Simulation summary

| Compound | Symmetry | System | Functional | Remark | Result |
|---|---|---|---|---|---|
| Ag5Se2S | Imm2 | - | PBEsol | - | computed band gap E_g 0.00 eV |
| Mo5Nb4 | P-3m1 | neutral Mo monovacancy (VMo) (next to 1 Mo and 7 Nb), 36-atom cell, Nb-rich growth conditions | r2SCAN+SOC | doubtful: it includes the strain energy of another functional's geometry | ΔE_f 2.99 eV |
| ZnSr2NAs | P21/m | - | N12-SX | - | computed band gap E_g 1.49 eV |
| Al3Fe2Si | Fd-3m | In substituting for Fe (InFe), on 1 of 8 sublattice sites | rMS-RPBEl | doubtful: it includes the strain energy of another functional's geometry | ΔE_sub 3.28 eV |
| AuYLaSi3 | Fmmm | neutral Y monovacancy (VY), 24-atom simulation cell, with respect to the elemental phases | HSE06 | doubtful: it includes the strain energy of another functional's geometry | ΔE_f 3.98 eV |
| NiMnF6(11-20) surface | R-3 | 12.4 Å slab | r2SCAN+rVV10 | - | net spin moment 0.62 μB/atom |
| Au2PtMg3(1 1 0) surface | P4/mmm | 6.7 Å slab | HSE12s | - | near-Fermi-level density of states (DOS, window half-width ≈ 0.2 eV) 0.297 states/eV per atom |
| Ga2PAs | P21/m | - | HSE06 | - | atomic volume 21.9 A^3/atom |